First-principles data

When the Cl_N defect (next to 2 Hf and 4 Sc) in Sc₅Hf₃N₈ [R3̄m] (1-in-16 replacement) is calculated with vdW-DF3-opt1, the electronic density of states near the Fermi level (within about 0.4 eV) is 0.245 states/eV per atom.
We ran DFT-HSE06 on Al substituting for Cd (site 1 of 5) in Cd5ZnS6 [Pm] (1 in 20) (remark: doubtful) and found that its substitutional energy is 0.27 eV.